Computed values

asymmetric 52.2° grain boundary (3 -4 0)/(2 -11 10) (Σ75) in fcc Ir
functional: r²SCAN
remark: not checked against measurements
specific grain boundary energy: 1.83 J m⁻²